DFT results

According to PBEsol, the (100) surface of PuPd2Si2 in I4/mmm (6.1 Å film) (remark: not the ground state) has a mean distance to the nearest neighbour of 2.513 Å, a distance between the film's outermost nuclei of 4.140 Å and a shortest distance between two atoms of 2.340 Å. According to r2SCAN, the (001) surface of BaSnCuSe3 in P21/m (8.6 Å film) has a mean distance to the nearest neighbour of 2.677 Å, a distance between the film's outermost nuclei of 6.238 Å and a shortest distance between two atoms of 2.397 Å. At the PBEsol level, a (010) film of Sc4FeGa (about 12 Å thick (on the ordered crystal's own axes), with Mg for the outermost Sc) shows a mean distance to the nearest neighbour of 2.612 Å, a height between the outermost atoms of 9.860 Å and a distance from a replaced site to the nearest atom of the rest of the film of 2.664 Å. According to r2SCAN, a TiZrSi₄(010) slab in P-1 (15.1 Å film) has a mean distance to the nearest neighbour of 2.485 Å, a distance between the film's outermost nuclei of 14.19 Å and a shortest distance between two atoms of 2.334 Å. At the r2SCAN level, a La₂Sb(001) slab in Pnma (10.5 Å film) shows a mean distance to the nearest neighbour of 3.268 Å, a distance between the film's outermost nuclei of 9.236 Å and a shortest distance between two atoms of 3.164 Å. According to PBEsol, the (100) surface of Li2PtF6 in P42/mnm (7.0 Å film) has a mean distance to the nearest neighbour of 1.890 Å, a distance between the film's outermost nuclei of 6.647 Å and a shortest distance between two atoms of 1.730 Å. At the r2SCAN level, a GaRhYCa(010) slab in Amm2 (4.0 Å film) shows a mean distance to the nearest neighbour of 2.636 Å, a distance between the film's outermost nuclei of 2.743 Å and a shortest distance between two atoms of 2.461 Å. At the PBEsol level, a Ga₄V₂Er(100) slab in I4/mmm (9.8 Å film) shows a mean distance to the nearest neighbour of 2.603 Å, a distance between the film's outermost nuclei of 9.112 Å and a shortest distance between two atoms of 2.401 Å. At the PBEsol level, a Ga₄Co₅Ge(101) slab in P4/mmm (11.1 Å film) shows a mean distance to the nearest neighbour of 2.399 Å, a distance between the film's outermost nuclei of 10.46 Å and a shortest distance between two atoms of 2.344 Å. At the PBEsol level, a (110) surface slab of Pt₅Ta (about 14 Å thick ({311} on the underlying cubic axes), with Pd for the outermost Pt) shows a mean distance to the nearest neighbour of 2.690 Å, a height between the outermost atoms of 12.82 Å and a distance from a replaced site to the nearest atom of the rest of the film of 2.621 Å. According to PBEsol, the (110) surface of NpCl4 in I41/amd (17.4 Å film) has a mean distance to the nearest neighbour of 2.587 Å, a distance between the film's outermost nuclei of 17.49 Å and a shortest distance between two atoms of 2.451 Å. According to r2SCAN, a PdTiGe(11-20) slab in P-6m2 (6.4 Å film) has a mean distance to the nearest neighbour of 2.573 Å, a distance between the film's outermost nuclei of 4.633 Å and a shortest distance between two atoms of 2.462 Å. At the PBEsol level, a (010) film of Ti2Nb2In (about 11 Å thick (on the ordered crystal's own axes), with Sn for the outermost In) shows a mean distance to the nearest neighbour of 2.697 Å, a height between the outermost atoms of 8.929 Å and a distance from a replaced site to the nearest atom of the rest of the film of 2.923 Å. At the PBEsol level, a ScLaP₂(11-20) slab in R-3m (11.9 Å film) shows a mean distance to the nearest neighbour of 2.670 Å, a distance between the film's outermost nuclei of 10.03 Å and a shortest distance between two atoms of 2.527 Å. At the HSE06 level, the (11-20) surface of Cd3HgZnS5 in R3m (6.1 Å film) shows a mean distance to the nearest neighbour of 2.428 Å, a distance between the film's outermost nuclei of 4.493 Å and a shortest distance between two atoms of 2.262 Å. According to HSE06, a HgCd₂S₂Te(100) slab in Imm2 (12.9 Å film) has a mean distance to the nearest neighbour of 2.560 Å, a distance between the film's outermost nuclei of 11.71 Å and a shortest distance between two atoms of 2.435 Å. According to r2SCAN, a Zr₂HfN(010) slab in Immm (10.9 Å film) has a mean distance to the nearest neighbour of 2.214 Å, a distance between the film's outermost nuclei of 9.064 Å and a shortest distance between two atoms of 2.081 Å. At the r2SCAN level, a GaLa₂Te(11-20) slab in R-3m (4.3 Å film) shows a mean distance to the nearest neighbour of 2.966 Å, a distance between the film's outermost nuclei of 2.592 Å and a shortest distance between two atoms of 2.896 Å. According to r2SCAN, the (110) surface of Fe5Ga in C2/m (10.4 Å film) has a mean distance to the nearest neighbour of 2.417 Å, a distance between the film's outermost nuclei of 9.230 Å and a shortest distance between two atoms of 2.327 Å. According to r2SCAN, a PtHf₂Si₂(100) slab in P4/mbm (6.3 Å film) has a mean distance to the nearest neighbour of 2.545 Å, a distance between the film's outermost nuclei of 5.242 Å and a shortest distance between two atoms of 2.401 Å. At the r2SCAN level, an AlCu₂Ni₃(0001) slab in P-3m1 (6.2 Å film) shows a mean distance to the nearest neighbour of 2.475 Å, a distance between the film's outermost nuclei of 4.412 Å and a shortest distance between two atoms of 2.468 Å. At the PBEsol level, a (100) film of CrP2 (about 7 Å thick, with W for the outermost Cr) shows a mean distance to the nearest neighbour of 2.346 Å, a height between the outermost atoms of 5.672 Å and a distance from a replaced site to the nearest atom of the rest of the film of 2.391 Å. At the r2SCAN level, a CuCo₄(110) slab in I4/m (11.7 Å film) shows a mean distance to the nearest neighbour of 2.397 Å, a distance between the film's outermost nuclei of 10.65 Å and a shortest distance between two atoms of 2.309 Å. According to HSE06, an AgKC₂(110) slab in P4/mmm (6.0 Å film) has a mean distance to the nearest neighbour of 1.889 Å, a distance between the film's outermost nuclei of 3.142 Å and a shortest distance between two atoms of 1.238 Å. At the PBEsol level, a (11-20) film of Mg2InN (about 8 Å thick (on the ordered crystal's own axes), with Sc for the outermost In) shows a mean distance to the nearest neighbour of 2.275 Å, a height between the outermost atoms of 6.274 Å and a distance from a replaced site to the nearest atom of the rest of the film of 2.916 Å. According to r2SCAN, an In₂Pd(111) slab in Fm-3m (14.7 Å film) has a mean distance to the nearest neighbour of 2.757 Å, a distance between the film's outermost nuclei of 12.86 Å and a shortest distance between two atoms of 2.744 Å. According to r2SCAN, the (0001) surface of Sc3Zr in P63/mmc (7.6 Å film) has a mean distance to the nearest neighbour of 3.118 Å, a distance between the film's outermost nuclei of 5.006 Å and a shortest distance between two atoms of 3.094 Å. At the r2SCAN level, the (100) surface of Ta6CrRu in I4/mmm (11.2 Å film) shows a mean distance to the nearest neighbour of 2.681 Å, a distance between the film's outermost nuclei of 8.931 Å and a shortest distance between two atoms of 2.582 Å. At the r2SCAN level, a WTi₂(010) slab in P2₁/m (11.2 Å film) shows a mean distance to the nearest neighbour of 2.640 Å, a distance between the film's outermost nuclei of 8.864 Å and a shortest distance between two atoms of 2.582 Å. According to r2SCAN, a Ga₂Sc₄O(100) slab in I4/mmm (6.3 Å film) has a mean distance to the nearest neighbour of 2.415 Å, a distance between the film's outermost nuclei of 4.518 Å and a shortest distance between two atoms of 2.102 Å. At the r2SCAN level, a Mo₆Nb₅Ti(001) slab in Immm (13.5 Å film) shows a mean distance to the nearest neighbour of 2.729 Å, a distance between the film's outermost nuclei of 11.26 Å and a shortest distance between two atoms of 2.684 Å. According to PBEsol, a (11-20) surface slab of PbTe (about 11 Å thick, with Ge for the outermost Pb) has a mean distance to the nearest neighbour of 3.019 Å, a height between the outermost atoms of 8.398 Å and a distance from a replaced site to the nearest atom of the rest of the film of 2.852 Å.